Computed values

Compound  Symmetry  Case  observed  Method  Remark  Result
RbTaOCl4  Pmn21  -  -  DFT-HSE06  -  computed direct band gap 4.11 eV; computed band gap including spin-orbit coupling 4.06 eV
TiF2  Fm-3m  -  -  r²SCAN+rVV10  -  net magnetization 0.00 μB per atom
NaPt  P63/mmc  -  -  r²SCAN+rVV10  -  volume per atom 23.5 Å³ per atom
Cs2Pd3Bi3  P-6m2  spin polarisation off  -  r²SCAN+rVV10  -  volume per atom 33.6 Å³ per atom
NaAlF4  I4_1/a  -  -  a learned potential, harmonic, on a structure that the potential relaxed and DFT didn't  -  lowest zone-center optical phonon frequency (MLIP, imaginary shown as negative) 73 1/cm; highest Γ-point phonon frequency without LO-TO splitting (machine-learning potential) 796 1/cm; lowest vibrational wavenumber among modes that double the unit cell (machine-learned force field, negative when imaginary) 60 1/cm; most negative phonon frequency (MLIP, 0 if no imaginary modes) 0 1/cm; maximum phonon frequency (machine-learning potential) 854 1/cm; ⟨ωph⟩ (ML potential) 336 1/cm
ScInOCl2  Cmcm  -  -  r²SCAN+rVV10  -  theoretical density 3.59 g/cm^3; energy relative to competing phases 111 meV/atom; cohesive energy of the solid 4.77 eV/atom
Li2TiS3  C2/m  -  -  r²SCAN+rVV10  -  theoretical density 2.70 g/cm^3; energy relative to competing phases -40 meV/atom; cohesive energy of the solid 4.46 eV/atom
A15 Nb3Te  -  -  superconducting temperature 2.5 K (A15)  anisotropic Eliashberg theory in r²SCAN  -  superconducting transition temperature from anisotropic Eliashberg theory with the r2SCAN functional 3.9 K
zircon-type ZrSiO4  -  temperature: 300, grain: 20  -  Boltzmann equation in PET-MAD, on a structure that the potential relaxed and DFT didn't  -  off-diagonal share of the lattice thermal conductivity at 300 K in an MLIP-based BTE calculation 2 %; τ_4ph⁻¹/τ_tot⁻¹ for heat-carrying phonons at T = 300 K (machine-learned potential, Boltzmann equation) 4 %; phonon MFP at 50% of cumulative κL at 300 K from the Boltzmann transport equation with an MLIP 49.4 nm; mean phonon thermal conductivity κph at 300 K and 20 nm grain size from the Boltzmann transport equation with a machine-learned interatomic potential 7.54 W/m-K
La2C2I  C2/c  -  -  DFT-r2SCAN  -  formation energy -0.91 eV/atom
Zn7BeSi4O16  P2  -  -  DFT-r2SCAN  -  volume per atom 10.9 Å³ per atom
Rb2LiGaF6  Fm-3m  -  -  DFT-r2SCAN  without LO-TO splitting  highest phonon wavenumber at q = 0 (without LO–TO splitting) 508 1/cm
Cs2ZrI6  Fm-3m  -  -  DFT-HSE06  -  computed direct band gap 2.71 eV
AgCrSe2  R3m  -  -  DFT-r2SCAN  -  theoretical density 6.23 g/cm^3; energy relative to competing phases -9 meV/atom; cohesive energy of the solid 3.43 eV/atom
Sr(SCN)2  C2/m  -  -  DFT-r2SCAN  -  static εr 5.7
MgZnSbN3  Cm  -  -  DFT-HSE06  -  computed direct band gap 1.55 eV
ZnSc2O4  R3m  -  -  DFT-r2SCAN  -  volume per atom 12.3 Å³ per atom
HgAsS3  P-1  gap: HSE06, wavelength: 589, thickness: 500  -  DFT-r2SCAN  -  computed Kane energy at the minimum direct band gap 0.19 eV
HgWO4  I4_1/amd  -  HgWO4 (C2/c): formation enthalpy -937 kJ/mol (298 K)  DFT-HSE06  -  formation energy -1.43 eV/atom
hexagonal BiPO4  P3_121  temperature: 300  -  DFT-r2SCAN  -  phonon thermal conductivity κph in the direction where it is highest, from the Boltzmann equation with r2SCAN at 300 K 2.12 W/m-K; Tr(κL)/3 of the isotopically pure material at 300 K (BTE, r2SCAN functional) 1.43 W/m-K; relative weight of four-phonon processes in the scattering of heat-conducting phonons at 300 K (r2SCAN Boltzmann transport) 16 %; Λ at κ_cum/κL = 0.5 (r2SCAN phonon BTE, 300 K) 20.7 nm
NaLaO2  I4_1/amd  -  -  DFT-r2SCAN  -  volume per atom 16.4 Å³ per atom
KYO2  P63/mmc  -  -  G0W0 from r²SCAN  -  computed direct–fundamental quasiparticle gap difference (G₀W₀, electron–hole interaction neglected) 0.00 eV
BeP2O6  P1  -  -  r²SCAN+rVV10  -  computed band gap Eg 6.76 eV
Ti2BC  C2/m  -  -  DFT-r2SCAN  -  computed band gap Eg 0.00 eV